- AgTiO(AsO<sub>4</sub>) [C2/c, no. 15], conduction-band electrons: r2SCAN with spin–orbit coupling thermopower S with 1e+18 carriers/cm³ at 300 K -567 uV/K, thermopower S with 1e+19 carriers/cm³ at 300 K -371 uV/K, thermopower S with 1e+20 carriers/cm³ at 300 K -196 uV/K, thermopower S with 1e+21 carriers/cm³ at 300 K -79 uV/K
- calcium nickel boride Ca<sub>3</sub>Ni<sub>7</sub>B<sub>2</sub> [R-3m, no. 166], conduction-band electrons: r2SCAN with spin–orbit coupling (remark: The undoped crystal's own electrons and holes change the coefficient by 10 μV/K or more up to 10²¹ per cm³ at 300 K, up to 10²¹ at 600 K and up to 10²¹ at 900 K, and the second set's often at heavier doping and lower temperature too. Those values hang on the overlap, and on giving electrons and holes the same relaxation time. r2SCAN can close a real gap. HSE06 gives these bands no gap) thermopower S with 1e+18 carriers/cm³ at 300 K -20 uV/K, thermopower S with 1e+19 carriers/cm³ at 300 K -20 uV/K, thermopower S with 1e+20 carriers/cm³ at 300 K -21 uV/K, thermopower S with 1e+21 carriers/cm³ at 300 K -27 uV/K
- SrAg<sub>2</sub>SnSe<sub>2</sub>S<sub>2</sub> [C2, no. 5], conduction-band electrons: r2SCAN with spin–orbit coupling (remark: The undoped crystal's own electrons and holes change the coefficient by 10 μV/K or more up to 10¹⁸ per cm³ at 600 K and up to 10¹⁹ at 900 K, and the second set's often at heavier doping and lower temperature too. Those values hang on the gap, and on giving electrons and holes the same relaxation time. r2SCAN usually makes a gap too narrow. HSE06 gives these bands a gap of 0.83 eV) thermopower S with 1e+18 carriers/cm³ at 300 K -338 uV/K, thermopower S with 1e+19 carriers/cm³ at 300 K -156 uV/K, thermopower S with 1e+20 carriers/cm³ at 300 K -43 uV/K
- SrAgSeF [P4/nmm, no. 129], conduction-band electrons: r2SCAN with spin–orbit coupling thermopower S with 1e+18 carriers/cm³ at 300 K -342 uV/K, thermopower S with 1e+19 carriers/cm³ at 300 K -160 uV/K, thermopower S with 1e+20 carriers/cm³ at 300 K -46 uV/K
- Sm<sub>2</sub>O<sub>2</sub>Se [P-3m1, no. 164], conduction-band electrons: HSE06 thermopower S with 1e+18 carriers/cm³ at 300 K -485 uV/K, thermopower S with 1e+19 carriers/cm³ at 300 K -290 uV/K, thermopower S with 1e+20 carriers/cm³ at 300 K -118 uV/K, thermopower S with 1e+21 carriers/cm³ at 300 K -34 uV/K
- molybdenum sulfide selenide [P-6m2, no. 187], conduction-band electrons: r2SCAN with spin–orbit coupling (remark: The undoped crystal's own electrons and holes change the coefficient by 10 μV/K or more up to 10¹⁸ per cm³ at 600 K and up to 10¹⁹ at 900 K, and the second set's often at heavier doping and lower temperature too. Those values hang on the gap, and on giving electrons and holes the same relaxation time. r2SCAN usually makes a gap too narrow. HSE06 gives these bands a gap of 0.97 eV) thermopower S with 1e+18 carriers/cm³ at 300 K -534 uV/K, thermopower S with 1e+19 carriers/cm³ at 300 K -336 uV/K, thermopower S with 1e+20 carriers/cm³ at 300 K -141 uV/K, thermopower S with 1e+21 carriers/cm³ at 300 K -23 uV/K
- Ag2MgSiTe4 [I-42m], holes in the valence band: HSE06 with spin–orbit coupling thermopower S with 1e+18 carriers/cm³ at 300 K 391 uV/K, thermopower S with 1e+19 carriers/cm³ at 300 K 217 uV/K, thermopower S with 1e+20 carriers/cm³ at 300 K 111 uV/K, thermopower S with 1e+21 carriers/cm³ at 300 K 50 uV/K
- mercury(II) hydroxide nitrate [P2<sub>1</sub>/c, no. 14], conduction-band electrons: HSE06 with spin–orbit coupling thermopower S with 1e+18 carriers/cm³ at 300 K -445 uV/K, thermopower S with 1e+19 carriers/cm³ at 300 K -251 uV/K, thermopower S with 1e+20 carriers/cm³ at 300 K -91 uV/K, thermopower S with 1e+21 carriers/cm³ at 300 K -23 uV/K
- Ga2GeO5 [Cmcm], holes: HSE06 with spin–orbit coupling thermopower S with 1e+18 carriers/cm³ at 300 K 650 uV/K, thermopower S with 1e+19 carriers/cm³ at 300 K 452 uV/K, thermopower S with 1e+20 carriers/cm³ at 300 K 257 uV/K, thermopower S with 1e+21 carriers/cm³ at 300 K 98 uV/K
- ScRhSi2 [Pnma], electrons: r2SCAN with spin–orbit coupling (remark: The undoped crystal's own electrons and holes change the coefficient by 10 μV/K or more up to 10²¹ per cm³ at 300 K, up to 10²¹ at 600 K and up to 10²¹ at 900 K, and the second set's often at heavier doping and lower temperature too. Those values, of which some even have their sign reversed, hang on the overlap, and on giving electrons and holes the same relaxation time. HSE06 gives these bands no gap) thermopower S with 1e+18 carriers/cm³ at 300 K 2 uV/K, thermopower S with 1e+19 carriers/cm³ at 300 K 2 uV/K, thermopower S with 1e+20 carriers/cm³ at 300 K 2 uV/K, thermopower S with 1e+21 carriers/cm³ at 300 K 9 uV/K
- TlSbF6 [R-3m], holes: r2SCAN with spin–orbit coupling thermopower S with 1e+18 carriers/cm³ at 300 K 763 uV/K, thermopower S with 1e+19 carriers/cm³ at 300 K 565 uV/K, thermopower S with 1e+20 carriers/cm³ at 300 K 366 uV/K, thermopower S with 1e+21 carriers/cm³ at 300 K 167 uV/K
- calcium orthovanadate [R-3m, no. 166], conduction-band electrons: r2SCAN with spin–orbit coupling thermopower S with 1e+18 carriers/cm³ at 300 K -695 uV/K, thermopower S with 1e+19 carriers/cm³ at 300 K -497 uV/K, thermopower S with 1e+20 carriers/cm³ at 300 K -301 uV/K, thermopower S with 1e+21 carriers/cm³ at 300 K -122 uV/K
- dicesium trisulfide [Cmc2<sub>1</sub>, no. 36], p-type transport: r2SCAN with spin–orbit coupling (remark: The undoped crystal's own electrons and holes change the coefficient by 10 μV/K or more up to 10¹⁸ per cm³ at 900 K, and the second set's often at heavier doping and lower temperature too. Those values hang on the gap, and on giving electrons and holes the same relaxation time. r2SCAN usually makes a gap too narrow. HSE06 gives these bands a gap of 2.41 eV; The holes are so heavy that they may hop rather than move in bands, which the calculation assumes) thermopower S with 1e+18 carriers/cm³ at 300 K 708 uV/K, thermopower S with 1e+19 carriers/cm³ at 300 K 510 uV/K, thermopower S with 1e+20 carriers/cm³ at 300 K 313 uV/K, thermopower S with 1e+21 carriers/cm³ at 300 K 126 uV/K
- rubidium platinum sulfide Rb<sub>2</sub>Pt<sub>3</sub>S<sub>4</sub> [Fmmm, no. 69], p-type transport: r2SCAN with spin–orbit coupling thermopower S with 1e+18 carriers/cm³ at 300 K 527 uV/K, thermopower S with 1e+19 carriers/cm³ at 300 K 332 uV/K, thermopower S with 1e+20 carriers/cm³ at 300 K 164 uV/K, thermopower S with 1e+21 carriers/cm³ at 300 K 73 uV/K
- lead zirconate [Imma, no. 74], p-type transport: r2SCAN with spin–orbit coupling thermopower S with 1e+18 carriers/cm³ at 300 K 532 uV/K, thermopower S with 1e+19 carriers/cm³ at 300 K 336 uV/K, thermopower S with 1e+20 carriers/cm³ at 300 K 159 uV/K, thermopower S with 1e+21 carriers/cm³ at 300 K 61 uV/K
- rhombohedral yttrium oxyfluoride, p-type transport: r2SCAN with spin–orbit coupling thermopower S with 1e+18 carriers/cm³ at 300 K 727 uV/K, thermopower S with 1e+19 carriers/cm³ at 300 K 529 uV/K, thermopower S with 1e+20 carriers/cm³ at 300 K 331 uV/K, thermopower S with 1e+21 carriers/cm³ at 300 K 136 uV/K